{"compound": "orthorhombic SrRh₂Ga₂", "space_group": "Fddd", "system": "(110) slab", "method": "r2SCAN meta-GGA", "WF [eV]": 3.68}
{"compound": "Th2Tl", "space_group": "I4/mcm", "system": "(332) surface", "method": "r2SCAN meta-GGA", "WF [eV]": 3.52}
{"compound": "tetragonal Fe₂Be", "space_group": "I4/mcm", "system": "(101) slab", "method": "r2SCAN meta-GGA", "WF [eV]": 4.42}
{"compound": "C15 KBi₂", "system": "(331) slab", "method": "r2SCAN+rVV10", "WF [eV]": 3.14}
{"compound": "Sc3PtCu2", "space_group": "P-3m1", "system": "(11-20) surface", "method": "r2SCAN meta-GGA", "WF [eV]": 3.58}
{"compound": "monoclinic La₅Pt₂", "space_group": "C2/c", "system": "(312) slab", "method": "r2SCAN meta-GGA", "WF [eV]": 2.86}
{"compound": "antiperovskite Nd₃PbN", "space_group": "Pm-3m", "system": "(211) slab", "method": "r2SCAN meta-GGA", "WF [eV]": 2.58}
{"compound": "Co3Te8", "space_group": "R-3", "system": "(01-12) surface", "method": "r2SCAN+rVV10", "WF [eV]": 4.81}